Simulation summary

Formula; Space group; System; Functional; Magnetic moment [μB/atom]
EuZnSbF; P4/nmm, tetragonal; shear strain of +0.75% between the [001] and [100] directions; DFT-PBEsol; 1.73